Simulation summary

Ce2TiReN6 in P21/c; DFT (r2SCAN); field gradient Vzz (Ti) -1.48 ×10²¹ V/m²; field gradient's asymmetry (Ti) 0.59; quadrupole coupling size (Ti) 8.84 MHz; highest NQR line (Ti) 1.83 MHz; field gradient Vzz (Re) -8.71 ×10²¹ V/m²; field gradient's asymmetry (Re) 0.24
CsHg₂InI₄ in P1, #1; r2SCAN+rVV10; field gradient Vzz (Cs) -1.95 ×10²¹ V/m²; field gradient's asymmetry (Cs) 0.54; quadrupole coupling size (Cs) 0.162 MHz; highest NQR line (Cs) 0.034 MHz; field gradient Vzz (In) -0.80 ×10²¹ V/m²; field gradient's asymmetry (In) 0.73
CsBeCrS₃ in Cmcm, #63; DFT (r2SCAN); field gradient Vzz (Cs) -10.4 ×10²¹ V/m²; field gradient's asymmetry (Cs) 0.94; quadrupole coupling size (Cs) 0.861 MHz; highest NQR line (Cs) 0.167 MHz; field gradient Vzz (Be) -0.26 ×10²¹ V/m²; field gradient's asymmetry (Be) 0.45
FrF₃ in P2₁2₁2₁, #19; DFT (r2SCAN); field gradient Vzz (Fr) -11.2 ×10²¹ V/m²; field gradient's asymmetry (Fr) 0.20
La3SbAs2 in Immm; r2SCAN+rVV10; field gradient Vzz (Sb) -1.84 ×10²¹ V/m²; field gradient's asymmetry (Sb) 0.29; quadrupole coupling size (Sb) 24.1 MHz; highest NQR line (Sb) 7.12 MHz; field gradient Vzz (As) 1.36 ×10²¹ V/m²; field gradient's asymmetry (As) 0.11
BaAl₄O₇ in Pnma, #62; DFT (r2SCAN); field gradient Vzz (Ba) -9.27 ×10²¹ V/m²; field gradient's asymmetry (Ba) 0.35; quadrupole coupling size (Ba) 52.9 MHz; highest NQR line (Ba) 27.0 MHz
matlockite-type lead fluoroiodide; r2SCAN+rVV10; field gradient Vzz (F) -0.47 ×10²¹ V/m²; field gradient's asymmetry (F) 0.00
ScPSe₃S in P-1, #2; r2SCAN+rVV10; field gradient Vzz (S) 17.4 ×10²¹ V/m²; field gradient's asymmetry (S) 0.14; quadrupole coupling size (S) 29.2 MHz; highest NQR line (S) 14.6 MHz
Y₂Hf₂O₅S₂ in I4/mmm, #139; DFT (r2SCAN); field gradient Vzz (Y) 0.52 ×10²¹ V/m²; field gradient's asymmetry (Y) 0.00; field gradient Vzz (Hf) 12.7 ×10²¹ V/m²; field gradient's asymmetry (Hf) 0.00; quadrupole coupling size (Hf) 1032 MHz; highest NQR line (Hf) 221 MHz
LiPb₂GaCl₆ in R3, #146; r2SCAN+rVV10; field gradient Vzz (Li) 0.011 ×10²¹ V/m²; field gradient's asymmetry (Li) 0.00; quadrupole coupling size (Li) 0.011 MHz; highest NQR line (Li) 0.005 MHz; field gradient Vzz (Ga) 0.67 ×10²¹ V/m²; field gradient's asymmetry (Ga) 0.00
TiFeAl₅ in P4/mmm, #123; DFT (r2SCAN); field gradient Vzz (Ti) -1.97 ×10²¹ V/m²; field gradient's asymmetry (Ti) 0.00; quadrupole coupling size (Ti) 11.8 MHz; highest NQR line (Ti) 2.53 MHz; field gradient Vzz (Fe) 2.61 ×10²¹ V/m²; field gradient's asymmetry (Fe) 0.00
U₂PN₂ in P-3m1, #164; DFT (r2SCAN); field gradient Vzz (P) 1.01 ×10²¹ V/m²; field gradient's asymmetry (P) 0.00; field gradient Vzz (N) -0.32 ×10²¹ V/m²; field gradient's asymmetry (N) 0.00; quadrupole coupling size (N) 0.159 MHz; highest NQR line (N) 0.119 MHz
SrMg₂Sn₂O₇ in I4/mmm, #139; DFT (r2SCAN); field gradient Vzz (Sr) -2.30 ×10²¹ V/m²; field gradient's asymmetry (Sr) 0.00; quadrupole coupling size (Sr) 16.9 MHz; highest NQR line (Sr) 2.82 MHz; field gradient Vzz (Mg) 1.28 ×10²¹ V/m²; field gradient's asymmetry (Mg) 0.00
Cs₃Cu₂HgF₉ in C2, #5; r2SCAN+U; field gradient Vzz (Cu) -21.4 ×10²¹ V/m²; field gradient's asymmetry (Cu) 0.48; quadrupole coupling size (Cu) 114 MHz; highest NQR line (Cu) 59.0 MHz
RbSnCl2F in P21/m; r2SCAN+rVV10; field gradient Vzz (F) 8.88 ×10²¹ V/m²; field gradient's asymmetry (F) 0.07
TiMo₂B₂ in P4/mbm, #127; DFT (r2SCAN); field gradient Vzz (Ti) -1.62 ×10²¹ V/m²; field gradient's asymmetry (Ti) 0.00; quadrupole coupling size (Ti) 9.67 MHz; highest NQR line (Ti) 2.07 MHz; field gradient Vzz (Mo) -1.52 ×10²¹ V/m²; field gradient's asymmetry (Mo) 0.06
Pd8Zn2As in Immm; DFT (r2SCAN); field gradient Vzz (Zn) -1.08 ×10²¹ V/m²; field gradient's asymmetry (Zn) 0.28; quadrupole coupling size (Zn) 3.20 MHz; highest NQR line (Zn) 0.946 MHz; field gradient Vzz (As) 10.3 ×10²¹ V/m²; field gradient's asymmetry (As) 0.48
YSc₂Te₄ in C2/m, #12; r2SCAN+rVV10; field gradient Vzz (Y) -4.57 ×10²¹ V/m²; field gradient's asymmetry (Y) 0.12; field gradient Vzz (Sc) -1.42 ×10²¹ V/m²; field gradient's asymmetry (Sc) 0.03; quadrupole coupling size (Sc) 7.54 MHz; highest NQR line (Sc) 1.62 MHz
SrMnGa₂Ge in P4/mmm, #123; DFT (r2SCAN); field gradient Vzz (Sr) 0.19 ×10²¹ V/m²; field gradient's asymmetry (Sr) 0.00; quadrupole coupling size (Sr) 1.41 MHz; highest NQR line (Sr) 0.235 MHz; field gradient Vzz (Mn) 1.17 ×10²¹ V/m²; field gradient's asymmetry (Mn) 0.00
NaTlTiF₆ in P312, #149; DFT (r2SCAN); field gradient Vzz (Ti) 0.37 ×10²¹ V/m²; field gradient's asymmetry (Ti) 0.00; quadrupole coupling size (Ti) 2.19 MHz; highest NQR line (Ti) 0.468 MHz; field gradient Vzz (F) 4.76 ×10²¹ V/m²; field gradient's asymmetry (F) 0.15
Ag₂Au₄In₃ in C2/m, #12; DFT (r2SCAN); field gradient Vzz (Ag) -2.78 ×10²¹ V/m²; field gradient's asymmetry (Ag) 0.60
TiFeRh6 in P4/mmm; DFT (r2SCAN); field gradient Vzz (Ti) -0.56 ×10²¹ V/m²; field gradient's asymmetry (Ti) 0.14; quadrupole coupling size (Ti) 3.32 MHz; highest NQR line (Ti) 0.710 MHz; field gradient Vzz (Fe) -0.81 ×10²¹ V/m²; field gradient's asymmetry (Fe) 0.93
La₂Pd₂Zn₃ in C2/m, #12; DFT (r2SCAN); field gradient Vzz (La) -7.64 ×10²¹ V/m²; field gradient's asymmetry (La) 0.76; quadrupole coupling size (La) 38.1 MHz; highest NQR line (La) 7.66 MHz; field gradient Vzz (Pd) 14.1 ×10²¹ V/m²; field gradient's asymmetry (Pd) 0.43
CuZnAl in P2₁/m, #11; DFT (r2SCAN); field gradient Vzz (Cu) 0.64 ×10²¹ V/m²; field gradient's asymmetry (Cu) 0.32; quadrupole coupling size (Cu) 3.39 MHz; highest NQR line (Cu) 1.73 MHz; field gradient Vzz (Zn) 2.56 ×10²¹ V/m²; field gradient's asymmetry (Zn) 0.46